At the DFT-r2SCAN level, hexagonal TiC (P6_3/mmc) (at a pressure of 6 GPa) shows a density of states within about 0.2 eV of the Fermi level of 0.234 states/eV per atom and a mean Fermi velocity of 4.477 10⁵ m/s.
According to r2SCAN+D3(BJ), tetragonal Au5Al (P4/mmm) has a density of states within about 0.2 eV of the Fermi level of 0.272 states/eV per atom.